Compound  System  Theory  Remark  Result
a-GeS$_2$  one CO molecule, static, min.-energy site, 1 cell, d(center–nearest atom) = 3.3 Å in pristine glass, min. contact d(C···S) = 3.17 Å  r2SCAN+rVV10  a learned potential made the glass  harmonic vibrational frequency of the guest's highest mode with the glass atoms frozen 2170 1/cm; 2nd highest harmonic normal-mode frequency of the gas species with the glass network fixed 150 1/cm; 3rd highest harmonic eigenfrequency of the guest with the glass immobilised 110 1/cm; harmonic wavenumber ν̃ of the 4th highest guest mode in a rigid glass matrix 70 1/cm; harmonic wavenumber ν̃ of the 5th highest guest mode in a rigid glass matrix 70 1/cm; harmonic wavenumber ν̃ of the 6th highest guest mode in a rigid glass matrix 50 1/cm
a-ZrSiO$_4$  one N2 molecule, static, min.-energy site, 1 cell, d(center–nearest atom) = 2.44 Å in pristine glass, min. contact d(N···O) = 2.52 Å  r2SCAN+rVV10  a learned potential made the glass; bonds of the glass change  harmonic vibrational frequency of the guest's highest mode with the glass atoms frozen 2470 1/cm; 2nd highest harmonic normal-mode frequency of the gas species with the glass network fixed 310 1/cm; 3rd highest harmonic eigenfrequency of the guest with the glass immobilised 260 1/cm; harmonic wavenumber ν̃ of the 4th highest guest mode in a rigid glass matrix 160 1/cm; harmonic wavenumber ν̃ of the 5th highest guest mode in a rigid glass matrix 110 1/cm; harmonic wavenumber ν̃ of the 6th highest guest mode in a rigid glass matrix 100 1/cm
a-Ta$_3$N$_5$  one H2 molecule, static, min.-energy site, 1 cell, d(center–nearest atom) = 2.44 Å in pristine glass, min. contact d(H···N) = 2.24 Å  r2SCAN+rVV10  a learned potential made the glass; for the intact gas, which may also react with the glass  harmonic vibrational frequency of the guest's highest mode with the glass atoms frozen 4070 1/cm; 2nd highest harmonic normal-mode frequency of the gas species with the glass network fixed 750 1/cm; 3rd highest harmonic eigenfrequency of the guest with the glass immobilised 590 1/cm; harmonic wavenumber ν̃ of the 4th highest guest mode in a rigid glass matrix 410 1/cm; harmonic wavenumber ν̃ of the 5th highest guest mode in a rigid glass matrix 320 1/cm; harmonic wavenumber ν̃ of the 6th highest guest mode in a rigid glass matrix 160 1/cm
a-Na$_2$Si$_2$O$_5$  one H2O molecule, at one cell's bottleneck, in a ring of 4 Na, 2 Si and 6 O atoms, centred 0.4 Å from the nearest atom of the undisturbed glass, closest contact H to O 1.60 Å, at the transition state  r2SCAN+rVV10  a learned potential made the glass; bonds of the glass change; for the intact gas, which may also react with the glass; a lower path may be missing  harmonic wavenumber ν̃ of the 7th highest guest mode in a rigid glass matrix 390 1/cm; harmonic wavenumber ν̃ of the 8th highest guest mode in a rigid glass matrix 270 1/cm
a-La$_2$Si$_2$O$_7$  one H2 molecule, static, min.-energy site, 1 cell, d(center–nearest atom) = 2.95 Å in pristine glass, min. contact d(H···O) = 2.68 Å  r2SCAN+rVV10  a learned potential made the glass  harmonic vibrational frequency of the guest's highest mode with the glass atoms frozen 4230 1/cm; 2nd highest harmonic normal-mode frequency of the gas species with the glass network fixed 530 1/cm; 3rd highest harmonic eigenfrequency of the guest with the glass immobilised 430 1/cm; harmonic wavenumber ν̃ of the 4th highest guest mode in a rigid glass matrix 320 1/cm; harmonic wavenumber ν̃ of the 5th highest guest mode in a rigid glass matrix 260 1/cm; harmonic wavenumber ν̃ of the 6th highest guest mode in a rigid glass matrix 150 1/cm
a-Y$_2$Si$_2$O$_7$  one Kr atom, at one cell's bottleneck, in a ring of 2 Y, 3 Si and 5 O atoms, centred 1.69 Å from the nearest atom of the undisturbed glass, closest contact Kr to O 2.53 Å, at the transition state  r2SCAN+rVV10  a learned potential made the glass; bonds of the glass change  harmonic vibrational frequency of the guest's highest mode with the glass atoms frozen 220 1/cm; 2nd highest harmonic normal-mode frequency of the gas species with the glass network fixed 150 1/cm
amorphous SiBCN with 8 at.% H (Si$_{28}$B$_{24}$N$_{54}$C$_8$H$_{10}$ model)  one Xe atom, static, min.-energy site, 1 cell, d(center–nearest atom) = 3.09 Å in pristine glass, min. contact d(Xe···H) = 3.10 Å  r2SCAN+rVV10  the glass is a bond-switching model  harmonic vibrational frequency of the guest's highest mode with the glass atoms frozen 40 1/cm; 2nd highest harmonic normal-mode frequency of the gas species with the glass network fixed 40 1/cm; 3rd highest harmonic eigenfrequency of the guest with the glass immobilised 20 1/cm
amorphous TiSi2O6  one Ar atom, at one cell's bottleneck, in a ring of 2 Ti, 4 Si and 6 O atoms, centred 2.19 Å from the nearest atom of the undisturbed glass, closest contact Ar to O 2.67 Å, at the transition state  r2SCAN+rVV10  a learned potential made the glass; bonds of the glass change  harmonic vibrational frequency of the guest's highest mode with the glass atoms frozen 250 1/cm; 2nd highest harmonic normal-mode frequency of the gas species with the glass network fixed 190 1/cm
a-CaMgSi$_2$O$_6$  one H2 molecule, at one cell's bottleneck, in a ring of 4 Ca, 1 Mg, 1 Si and 6 O atoms, centred 1.93 Å from the nearest atom of the undisturbed glass, closest contact H to O 2.01 Å, at the transition state  r2SCAN+rVV10  a learned potential made the glass  harmonic vibrational frequency of the guest's highest mode with the glass atoms frozen 4300 1/cm; 2nd highest harmonic normal-mode frequency of the gas species with the glass network fixed 1100 1/cm; 3rd highest harmonic eigenfrequency of the guest with the glass immobilised 940 1/cm; harmonic wavenumber ν̃ of the 4th highest guest mode in a rigid glass matrix 630 1/cm; harmonic wavenumber ν̃ of the 5th highest guest mode in a rigid glass matrix 510 1/cm